First-principles data

O-vacancy–2H complex near the interface of an orthorhombic Hf0.5Zr0.5O2(100) layer on amorphous SiO2, 3.0 Å into the orthorhombic Hf0.5Zr0.5O2 from interface 1 / HISS (remark: one site in one model; a metastable level in HSE06; the same calculation in HSE06 missed its lab check) / (+2/+1) charge transition level above the VBM of orthorhombic Hf0.5Zr0.5O2 5.43 eV / (+1/0) charge transition level above the VBM of orthorhombic Hf0.5Zr0.5O2 2.96 eV
interstitial O near the interface of orthorhombic Hf0.5Zr0.5O2(100) on amorphous Al2O3, 0.6 Å into the orthorhombic Hf0.5Zr0.5O2 from interface 1, bonded to 1 Hf + 1 O + 1 Zr at charge 0, bonded to 2 Al + 1 Hf + 1 Zr at charge -2 / HISS (remark: one site in one model; a metastable level in HSE06; the defect moves or rebonds away from this site; the same calculation in HSE06 missed its lab check) / (0/-1) charge transition level above the VBM of orthorhombic Hf0.5Zr0.5O2 3.64 eV